Calculated properties

According to r2SCAN, the (101) facet of Ru<sub>2</sub>ZnO<sub>6</sub> (ruthenium zinc oxide) (P4<sub>2</sub>/mnm, no. 136) (8.1 Å film) has a surface energy of 1.27 J/m2.
At the HSE06 level, the W<sub>V</sub> defect in Cd<sub>2</sub>InVAs<sub>4</sub> (cadmium indium vanadium arsenide) (I-4, no. 82) (1 in 4) shows a density of states within about 0.4 eV of the Fermi level of 0.202 states/eV per atom.
At the rev-vdW-DF2 level, a two-dimensional crystal of TaV<sub>3</sub>Te<sub>8</sub> (tantalum vanadium telluride) (R-3m, no. 166) (1 layer) (remark: doubtful: the cells may differ in a second way, such as a distortion that only some of them made, so their differences needn't come from the stated change) shows a cleavage energy of 0.38 J/m2.
According to r2SCAN, TaNbC (tantalum niobium carbide) (P3m1, no. 156) has a lattice constant a of 3.123 Å and a lattice constant c of 4.963 Å.
According to HISS, the (101) facet of Ti<sub>4</sub>NbGe<sub>3</sub> (titanium niobium germanide) (I4/mcm, no. 140) (11.3 Å film) has a density of states within about 0.2 eV of the Fermi level of 0.459 states/eV per atom.
According to SG4, a two-dimensional crystal of Bi<sub>5</sub>S<sub>4</sub>SbTe<sub>5</sub> (Cm, no. 8) (2 layers) has a mean electron effective mass of 0.11 m_e.
According to HISS, intermetallic Ti<sub>2</sub>NbAl<sub>5</sub> (I4/mmm, no. 139) has a computed band gap of 0.00 eV.
At the LDA level, the Pd<sub>W</sub> defect in D019 Ir<sub>3</sub>W (1 in 6) (remark: doubtful: it includes the strain energy of another functional's geometry) shows a substitution energy of 1.98 eV.
According to HSE06, Mg6ZnHgSe6Te2 (Cm) has a volume of 27.9 Å³/atom.
At the PET-MAD-S 1.6 (machine-learned potential) level, Bi<sub>3</sub>S<sub>18</sub>SbSi<sub>6</sub> (P3, no. 143) shows a volume of 26.9 Å³/atom.
According to PBEsol, the V<sub>O</sub><sup>×</sup> defect in KO<sub>6</sub>RuTe (P312, no. 149) (27-atom cell, from the pure elements) (remark: not the ground state; doubtful: the cell isn't fully relaxed) has a formation energy of 1.77 eV.
According to r2SCAN+D3(BJ)-ATM, a bromine-for-chlorine substitution (BrCl) in Ag1 Cl6 Fr2 In1 (Fm-3m, #225) (1 out of 24) has a substitution energy of 0.36 eV.
At the TASK level, the Bi<sub>S</sub> defect in chalcopyrite copper gallium sulfide (1 in 16) shows a net spin moment of the cell of 1 μB and a largest spin moment on one atom of 0.219 μB.
At the LDA level, a two-dimensional crystal of Bi<sub>2</sub>I<sub>2</sub>SSe (Pm, no. 6) (3 layers) (remark: doubtful) shows an electron affinity of 4.82 eV.
At the WC level, the (10-10) facet of intermetallic La<sub>3</sub>Pd<sub>6</sub>Zn<sub>2</sub>Al (P-3m1, no. 164) (9.8 Å film) shows a computed band gap of 0.00 eV.
At the HSE06 level, the Si<sub>Sb</sub> defect in Pd<sub>2</sub>InSb (palladium indium antimonide) (P-6m2, no. 187) (1 in 8) shows a substitution energy of 0.51 eV.